FE-phase ZrO2 (Pca21) with [Sr] = 6.25% of cation sites, compensating [V_O] = 3.12% of O sites and the dopants filling consecutive cation c-planes one by one, fully relaxed Zr30Sr2O62 supercell, single-domain, x_1 along the long axis and x_3 along P, with P referenced to fluorite; r2SCAN (remark: not checked against measurements); piezoelectric constant e31 -1.04 C/m²; piezoelectric constant e32 -2.26 C/m²; piezoelectric constant e15 -0.20 C/m²; piezoelectric constant e24 0.65 C/m²
zinc blende silicon carbide, pair made of an O-on-C substitution and the Si vacancy, 3C polytype, charge +1, spin 3/2, about C3v symmetry, nucleus: Si with 4 C at 1.88 to 1.89 Å, 4.61 Å from the atom with the most spin, mean of 6 alike; DD-PBE0 on HSE06 geometries (remark: a state with opposed spins is lower; not HSE06's ground state; the isotropic part lacks core polarization); isotropic ²⁹Si hyperfine coupling a -2.20 MHz; axial ²⁹Si hyperfine coupling b (A∥ = a + 2b) -0.45 MHz
β-Si3N4(0001) with surface densities of 6.0 NH2/nm² and 6.0 NH/nm², etch step (*N)2(*NH)Si(NH2) + HBr(g) → (*N)2(*NH)SiBr + NH3(g) (HBr replacing NH2), periodic surface cell, 1.50 nm² in area; transition-state theory on RPBE//r²SCAN+rVV10 (remark: r2SCAN+rVV10 missed its lab check on barriers; a higher saddle may lie on the way; the saddle covers only a later part of the step); log10 of the rate of crossing the barrier in s⁻¹ (from the gas at 1 Torr, per free site, 25 °C) -20.7; log10 of the rate of crossing the barrier in s⁻¹ (from the gas at 1 Torr, per free site, 250 °C) -10.7; log10 of the rate of crossing the barrier in s⁻¹ (from the gas at 1 Torr, per free site, 600 °C) -5.3; log10 of the rate constant of crossing the barrier in s⁻¹ (from the start of the path, 25 °C) -20.1; log10 of the rate constant of crossing the barrier in s⁻¹ (from the start of the path, 250 °C) -5.8; log10 of the rate constant of crossing the barrier in s⁻¹ (from the start of the path, 600 °C) 1.9
m-HfO2 (010) slab in vacuum (P21/c, 3 cation layers), adsorbate-free; r²SCAN+rVV10 (remark: not checked against measurements; it may have no barrier to the lower form; only metastable); effective coordination number in cation layer 1 (counted from the surface, mean of both faces) 4.7; effective coordination number in cation layer 2 (counted from the surface, mean of both faces) 6.7